DFT results

r²SCAN predicts that S in place of Ge or Si at the interface of Si0.5Ge0.5 on Si(111) (0.65×10¹⁴ per cm²) (remark: the alloy is an ordered stand-in) has an energy of segregation from the silicon interior to the interface of 0.01 eV and an E_seg (relative to bulk Si0.5Ge0.5) of -0.16 eV.